Calculated properties

* Ge$_{2}$HfSnO$_{6}$ in P4/mmm: r2SCAN+rVV10 min. optical phonon freq. at Γ (imag. as negative) -244.4 cm⁻¹
* ScTaCl$_{8}$ in P2: PBE+D3(BJ) min. optical phonon freq. at Γ (imag. as negative) 42.50 cm⁻¹, orientationally averaged electronic relative permittivity ε$_{r}$,∞ 3.527